Computed values

HSE06 ΔSCF on r2SCAN+rVV10 geometries run on (001)-oriented monoclinic HfO₂ after surface hydroxylation (7.6 × 10¹⁴ OH/cm² in bridging sites), C atom (in C7H12HfNO; bonded to 3 H and N; one of 2 alike) of the adsorbed product of the step O-Hf(C5H5)(NMe2)2* + H2O → O-Hf(C5H5)(NMe2)(OH)* + HNMe2 (earlier: HfCp(NMe2)3 binds at O-H and loses NMe2 as HNMe2), θ = 0.95 nm⁻² (remark: its lab check passed, but had no case like this; the product may have lower forms) finished: BE(C 1s) relative to E_vac of the surface prior to adsorption (single-line experimental calibration) = 290.44 eV